DFT results

With r2SCAN+rVV10, we obtain for R3m Sb2TeSe2(0001)/Fd-3m ZnAl2S4(111) a work of separation per unit area of 0.600 J m-2 and a minimum distance across the interface d_min of 2.58 angstrom.
With r2SCAN+rVV10, we obtain for Pa-3 PdAs2(100)/Fm-3m NiO(100) (remark: this method failed a lab check: work of separation) a work of separation per unit area of 1.08 J m-2.
With r2SCAN+rVV10, we obtain for Pnma SnSe(100) on P63/mmc InSe(0001) a work of separation per unit area of 0.281 J m-2, a minimum distance across the interface d_min of 3.42 angstrom and an interface dipole of -0.0250 eV.
With r2SCAN+rVV10, we obtain for Fm-3m Ag(100)/P4/mmm MnPt(001) a work of separation per unit area of 3.29 J m-2, a minimum distance across the interface d_min of 2.87 angstrom and a contact potential difference Φ(film) − Φ(substrate) of -0.817 eV.
Calculations on I4/mmm Ba2SnO4(001)/F-43m GaAs(100) with r2SCAN+rVV10 yield a work of separation per unit area of 1.01 J m-2, a minimum distance across the interface d_min of 1.94 angstrom and an interface dipole of -3.25 eV.
With r2SCAN+rVV10, we obtain for Pm-3m ScAl3(100)/I4/mmm MoSi2(001) a work of separation per unit area of 2.73 J m-2, a minimum distance across the interface d_min of 2.48 angstrom and a contact potential difference Φ(film) − Φ(substrate) of -0.871 eV.
With r2SCAN+rVV10, we obtain for P-3m1 ZrS2(0001)/Fd-3m Si(100), fit 2 a work of separation per unit area of 0.707 J m-2, a minimum distance across the interface d_min of 2.21 angstrom and an interface dipole of 0.530 eV.
Calculations on Immm RbO(011)/C2/m Al2O3(100) with r2SCAN+rVV10 yield a work of separation per unit area of 0.244 J m-2, a minimum distance across the interface d_min of 2.98 angstrom and an interface dipole of -0.663 eV.
With r2SCAN+rVV10, we obtain for Ti-ended Ti2AlN(0001) with a Sr(001) overlayer an interface separation energy of 1.87 J m-2, a work of adhesion (limited to the metal's work of cohesion) of 0.837 J m-2, a Young–Dupré contact angle of 0 ° and an interfacial separation of 2.94 angstrom.
Calculations on 4H SiC(11-20) on Pna21 ZnSiN2(010) with r2SCAN+rVV10 yield a work of separation per unit area of 4.67 J m-2, a minimum distance across the interface d_min of 1.77 angstrom and an interface dipole of 0.847 eV.
Calculations on P6_3/mmc Mg(0001)/Fm-3m TbTe(100) with r2SCAN+rVV10 yield a work of separation per unit area of 0.677 J m-2, a minimum distance across the interface d_min of 3.01 angstrom and a contact potential difference Φ(film) − Φ(substrate) of 0.556 eV.
With r2SCAN+rVV10, we obtain for P4_2/mnm Bi2MgO6(110)/Fm-3m CaF2(110) a work of separation per unit area of 0.912 J m-2, a minimum distance across the interface d_min of 2.10 angstrom and an interface dipole of 2.19 eV.
Calculations on R-3m HgIn(01-12) on Fm-3m CoSi2(111) with r2SCAN+rVV10 yield a work of separation per unit area of 1.59 J m-2, a minimum distance across the interface d_min of 2.59 angstrom and a contact potential difference Φ(film) − Φ(substrate) of -1.18 eV.
With r2SCAN+rVV10, we obtain for P-31m CdAs2O6(10-10) on P-6m2 InSe(0001) a work of separation per unit area of 0.273 J m-2, a minimum distance across the interface d_min of 3.19 angstrom and an interface dipole of 0.555 eV.
Calculations on Fd-3m LiGa(100)/Pca2_1 PtGeSe(010) with r2SCAN+rVV10 (remark: this method failed a lab check: work of separation) yield a work of separation per unit area of 1.47 J m-2.
With r2SCAN+rVV10, we obtain for P63/mmc Mg(0001) on P4/nmm Ba2OTe(001) (remark: this method failed a lab check: work of separation) a work of separation per unit area of 0.374 J m-2.